Computed values

reconstructed m-HfO2(001) with S_O substitutions at 8.5 nm⁻², introduced after reconstruction of the bare surface, recoil ejection of HfS from the surface, kick along the outward normal to the group HfS as a whole with ligands that it shared with its neighbours, which has 2 Hf-O, 3 Hf-S and 1 S-Hf bonds to the surface and whose Hf lies 1.38 Å below the highest atom, 1.06 nm² cell at 0 K, one trajectory after a recoil of 15.58 eV, the departing fragment being the kicked atoms with any ligands that hung on them, less any that have broken away; r2SCAN molecular dynamics; rise of the departing fragment (at 14.91 fs): 0.55 Å; rise of the departing fragment (at 30.39 fs): 1.07 Å; rise of the departing fragment (at 47 fs): 1.58 Å; rise of the departing fragment (at 61.85 fs): 2.01 Å; rise of the departing fragment (at 82.85 fs): 2.55 Å; rise of the departing fragment (at 103.84 fs): 3.04 Å